DFT results

r2SCAN+rVV10 gives C4K (010) (space group Pmma) a surface energy of 0.03 J/m².
r2SCAN meta-GGA predicts that Al2MgO4 spinel (311) (space group Fd-3m) (remark: may be polar) has a surface energy of 2.06 J/m². Measurements on Al2MgO4 (spinel, Fd-3m) find a mean surface energy of 1.8 J/m² (surface enthalpy, average over faces, derived indirectly, oxide melt solution calorimetry).
r2SCAN meta-GGA predicts that Ba2NdO6Sb (01-12) (space group R-3) has a surface energy of 1.05 J/m².
r2SCAN meta-GGA predicts that Al2NiPt6 (021) (space group Fmmm) has a surface energy of 1.95 J/m².